Calculations on S substituting for Se (site 4 of 8) in WTiMo2Se8 in Cm (1 in 16) with HSE06+D3(BJ) yield a D(E) averaged from about 0.4 eV below to about 0.4 eV above E_F of 0.194 states/eV per atom. With PBEsol+DMFT, we obtain for the (001) face of monoclinic VSiO3 in No. 15 (5.0 Å film) (remark: not the ground state) a maximum long-time d-shell magnetic moment in the paramagnetic phase of 2.914 μB and a maximum equal-time d-shell moment of 3.004 μB. With GGA-PBEsol, we obtain for Au on the Ca site in cubic Ca2Ta2O7 in No. 227 (1 in 8) a net spin magnetization integrated over the cell of 0.999 μB and a maximum local spin moment of 0.478 μB. With HSE06 hybrid DFT, we obtain for Hg on the Cd site in tetragonal BeCdGe2P4 in No. 82 (1 in 5) an energy of substitution of 0.47 eV. Calculations on TiSnS3Se in P3m1 with vdW-DF-cx (remark: doubtful: it includes the strain energy of another functional's geometry) yield a formation energy of -0.91 eV/atom. Calculations on the (11-20) face of trigonal InGeGaTe3 in No. 156 (4.2 Å film) with HSE06 hybrid DFT yield a calculated band-gap energy of 1.09 eV. With DFT-LDA, we obtain for Cl substituting for S (4-fold site) in Sc2MnS4 in C2/m (1 in 16) (remark: doubtful: it includes the strain energy of another functional's geometry) an energy of substitution of -0.46 eV. Calculations on tetragonal La2Ni4P3 in No. 119 with r2SCAN meta-GGA yield an a-axis length of 3.981 angstrom and a c-axis lattice parameter of 18.54 angstrom. With HSE06+D3, we obtain for a sheet of Y2CBr2 in R-3m (2 layers) a mean nearest-neighbour (NN) spacing of 2.675 angstrom, a height difference Δz between the highest and lowest atoms of 16.39 angstrom and a mean interlayer distance of 9.905 angstrom. With optB88-vdW, we obtain for an atomically thin sheet of monoclinic Hf3Ti2S5Se5 in No. 8 (2 layers) an electron affinity χ of 5.66 eV. Calculations on Fe on the Mo site (site 2 of 3) in orthorhombic WMo3S2Se6 in No. 25 (1 in 6) with TASK yield a net spin magnetization integrated over the cell of 2.061 μB and a maximum local spin moment of 2.996 μB. Calculations on EuMg2Sb2 in P-3m1 with r2SCAN meta-GGA yield a D(E) averaged from about 0.4 eV below to about 0.4 eV above E_F of 1.244 states/eV per atom, a spin polarization near E_F of 98.48 % and a maximum local spin moment of 6.578 μB. Calculations on a neutral vacancy on the Ni sublattice (site 2 of 3) in tetragonal La4Ni3Sb8 in No. 115 (30-atom cell) with HSEsol (remark: doubtful) yield a D(E) averaged from about 0.4 eV below to about 0.4 eV above E_F of 0.436 states/eV per atom. Calculations on trigonal SrAg2S2 in No. 164 with GGA-PBEsol yield a calculated band-gap energy of 0.72 eV. With r2SCAN meta-GGA, we obtain for the (11-20) face of rhombohedral Ge2HfTiO6 in No. 160 (11.2 Å film) an electron affinity χ of 2.67 eV. With HSE03, we obtain for tetragonal SrMg5 in No. 123 a D(E) averaged from about 0.4 eV below to about 0.4 eV above E_F of 0.440 states/eV per atom.